{"compound": "tetragonal InAgSr2P2H2", "space_group": "P-4m2, No. 115", "method": "r²SCAN", "shear modulus [GPa]": 29, "Young's modulus [GPa]": 72}